compound & system & functional & remark & result \\
\hline
interstitial H near the interface of SiO2 on Si0.75Ge0.25(110) strained to Si & 0.2 Å into the Si0.75Ge0.25 from interface 1, bonded to 1 Si at charge +1, bonded to 1 Si at charge -1, Fermi level at the VBM of Si0.75Ge0.25, against H2 molecules & HISS & one site in one model; its rebonding leaves an atom further out short of a bond; not checked against measurements & formation energy (q = 0) 1.49 eV \\
O vacancy in the near-interface region of amorphous HfO$_{2}$ on a single MoS$_{2}$ layer & 3.0 Å deep in amorphous HfO$_{2}$ from interface 2, site coordinated to 4 Hf, E$_{F}$ = 0 measured from the VBM of 1L MoS$_{2}$, molecular O$_{2}$ reference & r2SCAN+rVV10 & one site in one model; a nearby site is lower; a lower state of another sort isn't counted; a lower structure may be missing; not checked against measurements & formation energy (q = +2) 2.01 eV \\
CH$_{3}$C(CH$_{2}$)NC(CH$_{2}$)NCH(CH$_{2}$)CH$_{2}$ on a NiSi(010) surface terminated by both Ni and Si atoms (indexed with b < a < c) & - & optB88-vdW//rev-vdW-DF2 & the same calculation in rev-vdW-DF2 missed its lab check & formation energy referenced to gas-phase CH$_{4}$, NH$_{3}$ and H$_{2}$ 5.85 eV \\
BOC(CH$_{3}$)(CHC(CH$_{3}$)(O))/Pt(111) & - & rev-vdW-DF2 & this method missed its lab check & reaction energy of formation from gaseous BH$_{3}$, H$_{2}$O, CH$_{4}$ and H$_{2}$ 1.82 eV \\
interstitial O in amorphous InGaZnO4 of low density (5.53 g/cm³) & at a site where it rests at charge 0 as a peroxide ion, with O bonded to Zn at 2.06 Å, Ga at 2.28 Å, In at 2.38 Å, and O bonded to Zn at 2.01 Å, In at 2.19 Å, Fermi level at the conduction band minimum, against ½O2 & hybrid DFT (HSE06) & a learned potential made the glass; not checked against measurements, and a related check on crystals missed; a single hole may be bound too weakly; one site in one model & defect formation energy, q = -1 -0.04 eV \\
interstitial In near the a-Al$_{2}$O$_{3}$/a-InGaZn$_{4}$O$_{7}$ interface & 6.4 Å into the amorphous InGaZn4O7 from interface 1, bonded to 5 O at charge +3, Fermi level at the VBM of amorphous InGaZn4O7, against tetragonal In & hybrid DFT (HSE06) & one site in one model; includes a wider rearrangement of the stack; the defect moves or rebonds away from this site; not converged with the cell's size; a hybrid's energy for a metal is a doubtful reference; not checked against measurements & formation energy (q = +3) -6.15 eV \\
SiH$_{3}$SiH$_{2}$SiH$_{2}$ adsorbed on the Si-terminated (111) face of CoSi$_{2}$ after preadsorption of 1.8 PF$_{3}$ species per nm² & supercell area of 1.12 nm² & optB88-vdW//rev-vdW-DF2 & the same calculation in rev-vdW-DF2 missed its lab check on clean surfaces & formation energy referenced to gas-phase SiH$_{4}$ and H$_{2}$ -0.90 eV \\
CH$_{3}$C(CH)CH$_{2}$ on Al/Cu-terminated θ-CuAl$_{2}$(101) & - & r2SCAN+rVV10//rev-vdW-DF2 & the same calculation in rev-vdW-DF2 missed its lab check & formation energy referenced to gas-phase CH$_{4}$ and H$_{2}$ 3.88 eV \\
CH$_{3}$CHCH$_{3}$ adsorbed on the (100) facet of NiAl with Al as the terminating layer & - & optB88-vdW//rev-vdW-DF2 & the same calculation in rev-vdW-DF2 missed its lab check & formation energy referenced to gas-phase CH$_{4}$ and H$_{2}$ 0.95 eV \\
an O vacancy near the interface of Al2O3 on Si(001) & 6.7 Å into the amorphous Al2O3 from interface 2, the lower (001) face of Si against Al2O3, at a site bonded to 3 Al, Fermi level at the VBM of Si, against O2 molecules & HISS & one site in one model; a lower structure may be missing; not checked against measurements & formation energy (q = +2) 4.55 eV \\
an O vacancy in amorphous In-W-Zn oxide (In:W:Zn = 3:1:2) & mean over 3 sites with 2 In + 1 Zn around the O site, Fermi level at the conduction band minimum, against ½O2 & hybrid DFT (HSE06) & a learned potential made the glass; not checked against measurements; single trapped electrons weren't searched, and may be lower in hybrids & defect formation energy, q = +2 3.87 eV \\
Cl-doped amorphous Ga-Zn-O (one Cl_O, Ga:Zn = 1:2) & O site originally coordinated by two Ga (1.86, 1.88 Å) and one Zn (1.96 Å), Fermi level at the CBM, referenced to ½Cl$_{2}$ and ½O$_{2}$ & HSE06 (relaxed in HSE06) & a learned potential made the glass; not checked against measurements; one site in one model; includes a lasting rearrangement of the glass & defect formation energy, q = +1 2.41 eV; defect formation energy, q = -1 3.13 eV \\
C_Si substitutional defect near the SiO$_{2}$-on-4H-SiC polar-face interfaces (model 3) & 1.7 Å into the amorphous SiO2 from interface 1, the Si face, (0001), of 4H-SiC against SiO2, at a site bonded to 4 O, Fermi level at the VBM of 4H-SiC, against graphite and Si & HISS & one site in one model; not checked against measurements & formation energy (q = 0) 6.39 eV; formation energy (q = -1) 11.19 eV; formation energy (q = -2) 14.10 eV \\
interstitial Cl in amorphous In-Ga-Zn oxide (In:Ga:Zn = 1:2:1) & at a site where it rests at charge -1 as a chloride ion, with Cl bonded to Zn at 2.30 Å, In at 2.82 Å, Fermi level at the conduction band minimum, against ½Cl2 & hybrid DFT (HSE06) & a learned potential made the glass; not checked against measurements; one site in one model & defect formation energy, q = -1 -0.07 eV \\
adsorbed N atom on NH-precovered Rh(211), NH precoverage 9.4 × 10¹⁴ cm⁻² & supercell area of 1.07 nm² & rev-vdW-DF2 & this method missed its lab check on clean surfaces; the layer rearranges into a higher form than its reference, and a lower one may exist & formation energy referenced to gas-phase NH$_{3}$ and H$_{2}$ 1.70 eV; adsorption energy difference from the bare surface (positive if weaker) 1.50 eV \\
V_Ga near the interface of Al$_{2}$SiO$_{5}$ with the (0001) face of GaN & GaN side of interface 1, 3.5 Å in, Ga-face GaN(0001) in contact with Al$_{2}$SiO$_{5}$, bonded to 4 N, E$_{F}$ at VBM of GaN, against α-Ga & hybrid DFT (HSE06) & one site in one model; the defect moves or rebonds away from this site; includes a wider rearrangement of the stack; not converged with the cell's size; a hybrid's energy for a metal is a doubtful reference; not checked against measurements & formation energy (q = +3) 1.65 eV; formation energy (q = +2) 3.24 eV \\
interstitial H in amorphous In-W oxide (In:W = 5:1) & mean over sites, Fermi level at the conduction band minimum, against ½H2 & hybrid DFT (HSE06) & a learned potential made the glass; not checked against measurements; single trapped electrons weren't searched, and may be lower in hybrids & defect formation energy, q = +1 -0.59 eV; defect formation energy, q = -1 0.14 eV; formation energy E$_{f}$ of the -1 charge state (-1 state restricted to the hydride) 0.93 eV \\
F-doped amorphous In-Zn-O (one F_O, In:Zn = 2:1) & O site originally coordinated by two Zn (1.89, 1.98 Å) and two In (2.15, 2.18 Å), Fermi level at the CBM, relative to ½F$_{2}$ and ½O$_{2}$ & hybrid DFT (HSE06) & a learned potential made the glass; not checked against measurements; one site in one model; includes a lasting rearrangement of the glass & defect formation energy, q = +1 -1.51 eV \\
atomic H adsorbed on Ni-terminated δ-Ni2Si(100) (axes b < a < c) precovered with 22.9 Ni per nm² & supercell area of 1.05 nm² & rev-vdW-DF2 & this method missed its lab check on clean surfaces & H$_{2}$(g)-referenced formation energy -0.46 eV; adsorption energy difference from the bare surface (positive if weaker) -0.19 eV \\
nitrogen on the oxygen site near the interface of a-Al$_{2}$O$_{3}$ on a-InGaZnO$_{4}$ & 1.4 Å into the amorphous Al2O3 from interface 2, at a site bonded to 3 Al, Fermi level at the VBM of amorphous InGaZnO4, against N2 molecules and O2 molecules & hybrid DFT (HSE06) & one site in one model; not converged with the cell's size; not checked against measurements & formation energy (q = +2) 3.41 eV \\
OH on the (211) surface of iridium precovered with 1.8 CH$_{2}$CHCH$_{2}$ species per nm² & supercell area of 1.09 nm² & optB88-vdW//rev-vdW-DF2 & the same calculation in rev-vdW-DF2 missed its lab check on clean surfaces & formation energy referenced to gas-phase H$_{2}$O and H$_{2}$ -0.60 eV; adsorption energy difference from the bare surface (positive if weaker) 0.10 eV \\
carbon adatom on the (0001) face of Ti$_{5}$Si$_{3}$ with both silicon and titanium in the terminating layer & - & optB88-vdW//rev-vdW-DF2 & the same calculation in rev-vdW-DF2 missed its lab check; the program warned about an electronic state; an adsorbed atom has sunk below the surface & formation energy referenced to gas-phase CH$_{4}$ and H$_{2}$ -1.41 eV \\
N vacancy near the interface of Si$_{3}$N$_{4}$ deposited on the polar faces of Al$_{0.25}$Ga$_{0.75}$N & 5.9 Å into the Al0.25Ga0.75N from interface 2, the N face, (000-1), of Al0.25Ga0.75N against Si3N4, at a site bonded to 2 Al + 2 Ga, Fermi level at the VBM of Al0.25Ga0.75N, against N2 molecules & HISS & one site in one model; not checked against measurements & formation energy (q = +1) 1.57 eV; formation energy (q = 0) 5.49 eV; formation energy (q = -1) 9.51 eV \\
F on O's site in amorphous In-Zn oxide (In:Zn = 5:1) & at an O site originally bonded to Zn at 2.07 Å, In at 2.16 Å, In at 2.19 Å, In at 2.33 Å, Fermi level at the conduction band minimum, against ½F2 and ½O2 & HSE06 (relaxed in HSE06) & a learned potential made the glass; not checked against measurements; one site in one model; includes a lasting rearrangement of the glass & defect formation energy, q = +1 -1.57 eV \\